First-principles data

We ran r2SCAN+rVV10 on HfI4 adsorbed on a full inhibitor layer of 3-hexyne (bound by hexyne → C6H9* + ½ H2; 3.4 per nm²), less one molecule per cell, on bare W(110) (1.48 nm² cell) and found that its shortest adsorbate–surface I–W distance (I of the adsorbate, W of the surface) is 3.07 angstrom, its z(Hf, precursor) − z(top heavy atom, undisturbed layer) is 1.3 angstrom and its net Bader charge on the adsorbed molecule is -0.10 e.